Computed values

Task: estimate the r²SCAN result for the (100) surface of CsHO [Pnma] (6.6 Å film).
Answer: EA 0.45 eV

Task: estimate the r²SCAN result for Cu replacing Pd (site 1 of 7) in Pd13Mo3 [Amm2] (1 in 26).
Answer: substitution energy E_sub 0.25 eV

Task: estimate the r²SCAN result for Cl replacing S in Zn4STe3 [I-42m] (1 in 4).
Answer: unit-cell parameter a 5.986 Å, cell length c 11.87 Å, ⟨d⟩ from the doped site to its 4 NNs 2.607 Å and ΔV_atom/V_atom 2.103 %

Q: What does PBEsol give for a neutral missing Ni atom in NiHfY [P4/nmm] (24-atom cell)?
A: The DOS near E_F (about ±0.4 eV) is 0.968 states/eV per atom.

Q: What does PET-MAD-S 1.6 (machine-learned potential) give for the (001) surface of AuHf [P4/nmm] (18.8 Å film)?
A: The surface formation energy is 2.71 J/m^2.

Task: estimate the r2SCAN+D3(BJ) result for In replacing Sc in scheelite VScO4 (1 in 4).
Answer: substitution energy E_sub 5.35 eV

Task: estimate the HSE06 result for a neutral missing Sb atom (site 5 of 6) in In7AsSb6 [R3m] (42-atom cell, from the pure elements) (remark: doubtful: it includes the strain energy of another functional's geometry).
Answer: formation energy 2.84 eV

Q: What does PBEsol give for a neutral missing Al atom in AlGdO3 [Imma] (40-atom cell, from the pure elements)?
A: The formation energy is 12.34 eV.